Computed values

[harmonic transition-state theory on optB88-vdW//rev-vdW-DF2] the reaction Si2H6* → SiH3SiH2* + H* on Ir(211) precovered with 1.6 hfac per nm², 1.82 nm² cell, hfac: hexafluoroacetylacetonate (remark: the same calculation in rev-vdW-DF2 missed its lab check on clean surfaces' barriers; any barrier to entering the layer is left out): log10 of the reactive sticking coefficient at 300 °C, neglecting site blocking by the layer = -1.8